Computed values

[PET-OMat-S (machine-learned potential)] 2H delafossite YCuO2, +1.6% uniaxial strain along [0001]: atomic volume = 15.6 Å³/atom
[r2SCAN+SOC] HfNb3CN2 in Imm2: atomic volume = 12.5 Å³/atom
[r2SCAN+D3(BJ)-ATM+SOC] VRh2Ir in Ama2: atomic volume = 13.5 Å³/atom
[PET-OMAD-S (machine-learned potential)] antiperovskite Cr3GaN: atomic volume = 10.8 Å³/atom
[HSE] Ta5MoCN5 in P3m1: atomic volume = 10.7 Å³/atom
[r²SCAN] ordered LiBa0.5Ca0.5Sb0.75As0.25 in Cm: atomic volume = 26.9 Å³/atom
[MACE-MPA-0 (machine-learned potential)] CsMg4PAs2 in P4/mmm, at 4.5 GPa: atomic volume = 23.3 Å³/atom
[HISS] Zr4PbGe in Imma: atomic volume = 21.8 Å³/atom